DFT results

harmonic transition-state theory on rev-vdW-DF2 gives the reaction Ru(PhEt)(chd)* → Ru(cyclo[CH2CHCHCHCHCH])(PhEt)* + H* on Ru(0001) precovered with 7.5 NH per nm² (1.59 nm² cell, PhEt: ethylbenzene, chd: 1,3-cyclohexadiene) (remark: this method missed its lab check on clean surfaces' barriers; may be too fast, as any rise to the separated fragments isn't counted) a log10(k1/s⁻¹), forward step, T = 200 °C of 5.7, a log10(k1/s⁻¹), forward step, T = 300 °C of 6.9 and a log10(k1/s⁻¹), forward step, T = 400 °C of 7.8.